compound & system & theory & minimum Mn–Se interatomic distance in charge state -3 [Å] & Mn off-site displacement, q = -3 [Å] \\
\hline
2H-molybdenum diselenide & manganese replacing molybdenum (Mn$_\text{Mo}$) & HSE06 hybrid DFT & 2.46 & 0.01 \\